Calculated properties

DFT (r2SCAN) predicts that monoclinic Y$_4$GeSe$_2$S in P2/m, no. 10 has a mean Bader charge (Y) of 1.74 e, a mean Bader charge (Ge) of -2.19 e, a mean Bader charge (Se) of -1.55 e and a mean Bader charge (S) of -1.68 e. DFT (r2SCAN) predicts that orthorhombic Ca$_3$Ni$_3$Ga in Cmcm, no. 63 has an energy of formation of -0.26 eV per atom.